hybrid DFT (HSE06) gives K-site Ca (CaK) (site 1 of 2) in ordered Cs1.5Rb0.5KSb (P3m1, No. 156) (site fraction 1/8) a calculated widest DOS gap near the Fermi level EF of 0.271 eV and a largest atomic spin magnetic moment of 0.056 μ_B.
HSE06+D3(BJ) gives a neutral Nb-on-Te antisite defect (NbTe) in NbTeBr3 (P2/c, No. 13) (cell size N_atoms = 40) a net spin magnetic moment per cell of 1 μ_B and a largest atomic spin magnetic moment of 0.864 μ_B.
mBEEF gives PtSe (P63/mmc, No. 194) an atomic volume of 18 Å3/atom.
PET-OMat-S (machine-learned potential) gives IrNiCuAl (F-43m, No. 216) (remark: without LO-TO splitting) a highest phonon wavenumber at q = 0 (without LO–TO splitting) of 310 cm⁻¹.
DFT (r2SCAN) predicts that a neutral missing Sn atom (VSn) in CaCuSn (P31m, No. 157) (relative to the pure elements, supercell of 27 atoms) has an E_f of 1.8 eV.
HSE12s gives VSn (I4/mmm, No. 139) a calculated band gap of 0.0 eV.
BEEF-vdW gives PtSbSe (Pmn21, No. 31) an atomic volume of 24 Å3/atom.
optB88-vdW gives Ca-site Hf (HfCa) in ilmenite-type calcium stannate (site fraction 1/6) (remark: doubtful: it includes the strain energy of another functional's geometry) a substitution energy of -0.5 eV.
hybrid DFT (HSE06) predicts that Cs2ThBr6 (Fm-3m, No. 225) has an atomic volume of 42 Å3/atom.
r2SCAN+D3(BJ) gives a neutral Sn-on-As antisite defect (SnAs) in ordered Cd0.5Zn0.5SnAs2 (I-4, No. 82) (relative to the pure elements, supercell of 40 atoms) an E_f of 1.3 eV.
PET-OMat-S (machine-learned potential) gives the (010) facet of Y2NiGe6 (Amm2, No. 38) (4.0 Å thin film) a surface energy of 0.9 J m⁻².
hybrid DFT (HSE06) gives Sn-site In (InSn) (8-fold site) in Rh5Sn3 (Cmmm, No. 65) (site fraction 1/12) a substitution energy of 0.4 eV.
DFT (PBEsol) predicts that a thin (100)-oriented layer of TaRu2Ge (thickness ≈ 8 Å, indices referred to the ordered cell) has an electronic density of states near the Fermi level (within about 0.2 eV) of 0.871 states/eV per atom.
hybrid DFT (HSE06) gives the (010) facet of W2Ga2Al7 (C2/m, No. 12) (4.1 Å thin film) a calculated band gap of 0.0 eV.
TM gives a neutral Pd vacancy (site 1 of 5) in Pd12Sn3Bi (P4/mmm) (32-atom cell, from the pure elements) (remark: doubtful: it includes the strain energy of another functional's geometry) an E_f of 1.8 eV.
SevenNet-l3i5 (machine-learned potential) gives PtBiAs (P213, No. 198) a bulk modulus K of 95 GPa.